Computed values

a 3-atom Mn cluster on Ta(110) (lowest flat-lying form) was studied in r2SCAN+rVV10, where its minimum intra-cluster Mn-Mn bond length equals 2.87 Å, its shortest interatomic distance to Ta in the surface equals 2.61 Å, its cluster charge by Bader (QTAIM) partitioning equals -0.15 e, its net spin magnetization of the cluster by Hirshfeld partitioning equals 12.5 Bohr magnetons and its E_adh (vs. isolated cluster at its as-adsorbed geometry, positive if bound) equals 8.81 eV.

Mn_6 on clean TiC(100) (lowest heaped or upright form) was studied in r2SCAN+rVV10, where its minimum intra-cluster Mn-Mn bond length equals 2.57 Å, its shortest interatomic distance to C in the surface equals 1.95 Å, its cluster charge by Bader (QTAIM) partitioning equals 1.52 e, its net spin magnetization of the cluster by Hirshfeld partitioning equals 9.1 Bohr magnetons and its E_adh (vs. isolated cluster at its as-adsorbed geometry, positive if bound) equals 10.61 eV.

Within r2SCAN+rVV10, a 3-atom Mn cluster on Ir(111) (lowest flat-lying form) is found to have a minimum intra-cluster Mn-Mn bond length of 2.84 Å, a shortest interatomic distance to Ir in the surface of 2.52 Å, a cluster charge by Bader (QTAIM) partitioning of 1.94 e, a net spin magnetization of the cluster by Hirshfeld partitioning of 4.5 Bohr magnetons and an E_adh (vs. isolated cluster at its as-adsorbed geometry, positive if bound) of 9.99 eV.

Within r2SCAN+rVV10, Mn_6 on clean C54 TiSi2(001) (lowest flat-lying form) (remark: the thin slab distorts; the surface is metastable, as it has a lower form) is found to have a minimum intra-cluster Mn-Mn bond length of 2.83 Å, a shortest interatomic distance to Si in the surface of 2.42 Å, a cluster charge by Bader (QTAIM) partitioning of 0.66 e, a net spin magnetization of the cluster by Hirshfeld partitioning of 24.2 Bohr magnetons and an E_adh (vs. isolated cluster at its as-adsorbed geometry, positive if bound) of 13.05 eV.

Within r2SCAN+rVV10, Mn_5 cluster on 1L-MoTe2 (lowest heaped or upright form) is found to have a minimum intra-cluster Mn-Mn bond length of 2.47 Å, a shortest interatomic distance to Te in the surface of 2.63 Å, a cluster charge by Bader (QTAIM) partitioning of 0.99 e, a net spin magnetization of the cluster by Hirshfeld partitioning of 3.3 Bohr magnetons and an E_adh (vs. isolated cluster at its as-adsorbed geometry, positive if bound) of 2.57 eV.